DFT results

When a sheet of BiSbTe3 is calculated with PET-OMAD-S (machine-learned potential) (remark: without LO-TO splitting), the highest zone-center phonon is 171 cm⁻¹.